First-principles data

Calculations on substitutional Se on the As site adjacent to substitutional Sn on the Ga site in GaAs (gallium monoarsenide) (charge 0, atom: Sn with 3 As at 2.68 to 2.69 Å and 1 Se at 3.17 Å, part of the defect) with r2SCAN ΔSCF (remark: such values missed their lab check, which had only other elements; one k-point can split like atoms by about 0.3 eV) yield a Sn 3d core-level binding energy shift relative to substitutional Sn on the Ga site in charge state +1 of -1.34 eV, an initial-state term of ΔEB(Sn 3d) (reference: Sn on the Ga site, defect charge +1) of -1.40 eV and a final-state component of the Sn 3d CLS (vs. Sn_Ga with q = +1) of 0.06 eV.
With RPBE on r2SCAN geometries, we obtain for substitutional Be on the N site in Ta2N (tantalum heminitride) (space group No. 162) (lowest-energy inequivalent site) (remark: not checked against measurements) a defect formation energy of dissolved Be, chemical potentials set by bulk Be and N2 of 3.16 eV.
Calculations on gaseous RhCp(CO)(thf) (name: carbonyl(cyclopentadienyl)(tetrahydrofuran)rhodium) with binary-encounter-Bethe (BEB) theory on G0W0 levels//ωB97X-D3(BJ) (remark: not checked against measurements) yield a σ_ion (total, electron impact, 50 eV) of 34.4 Å², a σ_ion (total, electron impact, 70 eV) of 36.4 Å², a σ_ion (total, electron impact, 100 eV) of 35.6 Å², a σ_ion (total, electron impact, 200 eV) of 28.5 Å², a σ_ion (total, electron impact, 500 eV) of 16.9 Å² and a σ_ion (total, electron impact, 1000 eV) of 10.3 Å².
With PBEsol, we obtain for the band of the O-H stretch of hydrogen-bonded OH bonded to two Hf (the higher in wavenumber of 2 such; one mode per cell) at the reacting site after the step O-H* + MoO2Cl2 → O-MoO2Cl* + HCl on OH-terminated monoclinic HfO2(001) (7.6 bridging OH nm⁻²) (cell covering 1.1 square nanometres) (remark: such values missed their lab check in r2SCAN+rVV10; the product may have lower forms) a harmonic frequency of 3011 cm⁻¹.
Calculations on the reaction Pt(CH3)(Cp)* → Pt(Cp)* + CH3* on Pt(111) with harmonic transition-state theory on optB88-vdW//rev-vdW-DF2 (remark: the same calculation in rev-vdW-DF2 missed its lab check on barriers) yield a base-10 logarithm of the per-site reverse rate constant in s⁻¹ at 300 °C and unit coverages of 5.1.
Calculations on the reaction OH* + AcOH → OAc* + H2O (surface group's replacement) on anatase TiO2(001) surface hydroxylated with 4.7 singly coordinated (terminal) OH per nm² (cell cross-section 1.28 nm² parallel to the surface) with r2SCAN+rVV10 yield a ZPE(adsorbed state before reaction) − ZPE(separated reactants) of 0.04 eV and a zero-point energy correction to the reaction energy from the separated reactants to the separated products of -0.05 eV.
Calculations on H2PO4⁻ attack on cluster-modeled low-k organosilicate (Si(CH3)2(OH)-OSiH3) in water with Si-O bond rupture (with 3 extra explicit water molecules and 1 M etchant, via an associative route) with ωB97M-V/SMD//B3LYP-D4 (remark: this method missed its lab check; the change with temperature is unreliable) yield a largest free energy barrier at 80 °C measured from the reactants or any preceding minimum of 110.1 kJ mol⁻¹, a log10 k (Eyring, per bond, k in s⁻¹, 80 °C, 1 M etchant) of -3.4, a largest free energy barrier at 160 °C measured from the reactants or any preceding minimum of 126.7 kJ mol⁻¹ and a log10 k (Eyring, per bond, k in s⁻¹, 160 °C, 1 M etchant) of -2.3.
Calculations on interstitial Ni in alpha-Al2O3 (space group R-3c) (charge -1, spin 1/2, about C1 symmetry, nucleus: O with 4 Al at 1.79 to 2.15 Å, 2.72 Å from the atom with the most spin) with r2SCAN on HSE06 geometries (remark: this charge is never the stable one; in a test radical the isotropic part was over 25% off the all-electron value) yield an isotropic part of the ¹⁷O hyperfine tensor of -67.8 MHz and an axial component of the ¹⁷O hyperfine tensor, (A∥ − A_iso)/2 of -3.25 MHz.